{"formula": "Si", "sg": "Fd-3m, No. 227", "case": "ruthenium interstitial at the 30° Shockley partial, Burgers vector 1/6⟨112⟩, line along ⟨110⟩, glide plane (111), core structure: glide set, with its core atoms paired along the line, one defect per 15.4 Å of line", "xc": "r2SCAN", "nearest-neighbor distance of Ru at the dislocation core, charge state 0 [Å]": 2.28, "Löwdin charge on Ru at the dislocation core in charge state 0 [e]": 0.10, "distance from the dislocation core center to the most stable site, q = 0 [Å]": 2.1, "percentage excess in Voronoi volume, in the pristine core, at its preferred site in charge state 0 [%]": -1.1}
{"formula": "an extra Ru atom in amorphous GeO2", "case": "charge +1, mean over cells' lowest sites", "xc": "r2SCAN", "remark": "this method missed its lab check; a learned potential made the glass", "distance between Ru and the closest atom [Å]": 1.96}